First-principles data

organosilicate glass (SiCOH) with CH3/Si = 1 (Si22C22O33H66 model), reaction Si-CH3 + H2S → Si-SH + CH4 of one molecule with one Si-CH3 bond, one bond chosen as typical, d = 1.84 Å, attacked Si: O 1.63/1.63/1.63 Å, C 1.84 Å, leaving C: 3 H + 1 Si, at 111/111/111° to the bond | PBE0-D3(BJ) on r2SCAN+rVV10 geometries (remark: the same calculation in r2SCAN+rVV10 missed its lab check on reaction energies; the glass is a bond-switching model) | E(reacted glass) + E(gas-phase by-product) − E(pristine glass) − E(gas-phase reactant) -0.68 eV
Si3N4 on Si(111), N atom (bonded to 1 H at 1.01 Å and 2 Si at 1.68 to 1.72 Å; 3.2 Å from the defect's centre; 5.0 Å into the amorphous Si3N4 from the other interface) at an N vacancy (charge +1; 4.2 Å into the amorphous Si3N4 from the interface) in a stack | HSE06 ΔSCF (remark: atoms' shifts narrowly missed their lab check; one small model of the interface; atoms move off their sites) | nitrogen 1s binding energy minus its average over the interior of the amorphous Si3N4 lacking the defect 0.51 eV